DFT results

At the MACE-MPA-0 (machine-learned potential) level, Tl4SeS (R-3m, #166) shows a shear modulus (Hill average) of 6.22 GPa, a Young's modulus (Hill average) of 16.20 GPa, an elastic constant C11 of 26.53 GPa, an elastic constant C12 of 10.63 GPa, an elastic constant C13 of 9.28 GPa and an elastic constant C33 of 15.83 GPa. According to PBEsol+SOC, NiAs-type ScTe (P63/mmc, #194) (uniaxial ε_[11-20] = -2.4%, ε_⊥ = 0) (remark: doubtful) has a mean Fermi velocity of 2.970 10⁵ m/s.